First-principles data

* gaseous Te(NEtMe)2, name: bis(ethylmethylamido)tellurium: ωB97M-V//ωB97X-D3(BJ) Te 5p character of the excess-electron orbital in the relaxed anion 48 %, N 2p character of the excess-electron orbital in the relaxed anion 36 %, H 1s character of the excess-electron orbital in the relaxed anion 6 %, proportion of the added electron's orbital lying outside the occupied shells of the free atoms at the optimized anion geometry 4 %, rms radius of the anion orbital holding the extra electron after geometry relaxation 2.2 Å